First-principles data

[HSE06] La2Rh3GaSi4 in P-4m2, neutral Rh vacancy (5-fold site), 30-atom cell: density of states within about 0.4 eV of the Fermi level = 0.372 states/eV per atom
[r2SCAN] L12 Fe3Pt in Pm-3m, In substituting for Fe (InFe), 1-in-24 replacement (remark: doubtful: the cells may differ in a second way, such as a distortion that only some of them made, so their differences needn't come from the stated change): density of states within about 0.4 eV of the Fermi level = 0.702 states/eV per atom, spin polarisation near the Fermi level = -69.75 %, net spin moment of the cell = 71.04 μB, largest spin moment on one atom = 3.264 μB
[BEEF-vdW] Hf3Si2 in P4/mbm, Pd substituting for Si, 12.5% Pd: density of states within about 0.4 eV of the Fermi level = 0.754 states/eV per atom
[r2SCAN+rVV10] LaScAl2 in Fm-3m: density of states within about 0.4 eV of the Fermi level = 0.441 states/eV per atom
[OFR2] HfTiInAl in P4mm, neutral Ti antisite on the Hf site (TiHf), periodic cell with 32 atoms: density of states within about 0.4 eV of the Fermi level = 0.751 states/eV per atom
[r2SCAN] Y3AlN in Cmcm, (110) slab, 10.2 Å thin film: density of states within about 0.4 eV of the Fermi level = 0.695 states/eV per atom
[PBEsol] Hf6GaBi2 in P-62m, neutral Hf vacancy (12-fold site), 27-atom cell: density of states within about 0.4 eV of the Fermi level = 0.603 states/eV per atom
[r2SCAN] NiAl2O4 in I41/amd, Pd substituting for Al, 1 in 8: density of states within about 0.4 eV of the Fermi level = 0.103 states/eV per atom, spin polarisation near the Fermi level = -97.83 %, net spin moment of the cell = 7 μB, largest spin moment on one atom = 1.686 μB
[r2SCAN] La2Pd4GaAs3 in C222, Au substituting for Pd (AuPd) (site 3 of 3), 1-in-12 replacement: density of states within about 0.4 eV of the Fermi level = 0.429 states/eV per atom
[r2SCAN+rVV10] YPd8Ga4 in C2/m, In substituting for Ga, 1 in 8: density of states within about 0.4 eV of the Fermi level = 0.392 states/eV per atom
[PBEsol] Zr3In2Ga in P4/mmm: density of states within about 0.4 eV of the Fermi level = 0.680 states/eV per atom, shear modulus (Hill average) = 51.34 GPa, Young's modulus (Hill average) = 132.9 GPa, elastic constant C11 = 167.7 GPa, elastic constant C12 = 70.51 GPa, elastic constant C13 = 83.59 GPa
[LDA (VWN)+SOC] LaPt4Au8 in I4/mmm, Ag substituting for Pt (AgPt), 25% Ag-doped: density of states within about 0.4 eV of the Fermi level = 0.368 states/eV per atom
[LDA] PoSe3 in Im-3m (remark: doubtful: the k-mesh, or the interpolation on it, may be too coarse): density of states within about 0.4 eV of the Fermi level = 0.431 states/eV per atom
[HSE06] IrPd3 in I4/mmm: density of states within about 0.4 eV of the Fermi level = 0.915 states/eV per atom
[r2SCAN] V4NiGaC2 in P-6m2: density of states within about 0.4 eV of the Fermi level = 0.584 states/eV per atom
[HSE06] ScZr4In in C2/m, Nb substituting for Sc (NbSc), 1-in-6 replacement: density of states within about 0.4 eV of the Fermi level = 0.755 states/eV per atom
[PBEsol] Ti6NbMoC4 in R3m, Pb substituting for Ti (PbTi) (site 1 of 2), 1-in-12 replacement: density of states within about 0.4 eV of the Fermi level = 0.703 states/eV per atom
[PBEsol] ScCuZnAl in F-43m, Ti substituting for Sc (TiSc), 1-in-8 replacement: density of states within about 0.4 eV of the Fermi level = 0.324 states/eV per atom
[r2SCAN] AgCu5 in Cmmm, Mn substituting for Cu (MnCu) (site 2 of 3), 1-in-30 replacement: density of states within about 0.4 eV of the Fermi level = 0.298 states/eV per atom, spin polarisation near the Fermi level = -5.30 %, net spin moment of the cell = 4.401 μB, largest spin moment on one atom = 4.084 μB
[r2SCAN] Ca3ZnAl3Sn2 in P31m, Sb substituting for Sn (SbSn), 1-in-12 replacement: density of states within about 0.4 eV of the Fermi level = 0.320 states/eV per atom
[r2SCAN] LaAg4Zn in F-43m, Zr substituting for La (ZrLa), 1-in-4 replacement: density of states within about 0.4 eV of the Fermi level = 0.442 states/eV per atom
[GAM] ScHfTe4 in P2/m, Nb substituting for Hf (NbHf), 1-in-4 replacement: density of states within about 0.4 eV of the Fermi level = 0.379 states/eV per atom
[PBEsol] CuInGe2O6 in R3, Sb substituting for Ge (site 1 of 2), 1 in 8 (remark: doubtful: the cell isn't fully relaxed): density of states within about 0.4 eV of the Fermi level = 0.330 states/eV per atom
[rMS-RPBEl] TaMo3Se4Te4 in P1: density of states within about 0.4 eV of the Fermi level = 0.336 states/eV per atom
[PBEsol] Zr3AlN2 in P63/mmc, C substituting for N (CN), 1-in-12 replacement: density of states within about 0.4 eV of the Fermi level = 0.444 states/eV per atom
[HSE06] Mn2FeSn3 in Cmmm, Zn substituting for Sn (ZnSn) (site 1 of 2), 1-in-18 replacement: density of states within about 0.4 eV of the Fermi level = 0.332 states/eV per atom, spin polarisation near the Fermi level = 0.67 %, net spin moment of the cell = 61.32 μB, largest spin moment on one atom = 4.092 μB
[GAM] D022 niobium trialuminide, Sc substituting for Al (ScAl) (site 2 of 2), 1-in-27 replacement: density of states within about 0.4 eV of the Fermi level = 0.238 states/eV per atom
[PBEsol] TiRu2FeC in C2/m: density of states within about 0.4 eV of the Fermi level = 0.469 states/eV per atom
[rVV10] Hf5S2Se6Te2 in P3m1, As substituting for Te (site 1 of 2), 1 in 6: density of states within about 0.4 eV of the Fermi level = 0.180 states/eV per atom
[AM05] La2Au3ZnGa4 in P-4m2, In substituting for Ga (InGa) (site 1 of 3), 1-in-16 replacement: density of states within about 0.4 eV of the Fermi level = 0.476 states/eV per atom
[BEEF-vdW] Ta2Ni3PdAu2 in C222: density of states within about 0.4 eV of the Fermi level = 0.768 states/eV per atom, energy of mixing from TaPd2Au and TaNi2Au in the I4/mmm structure = 28.24 meV/atom
[vdW-DF-cx] Ti5AlSb2 in C2/c: density of states within about 0.4 eV of the Fermi level = 0.950 states/eV per atom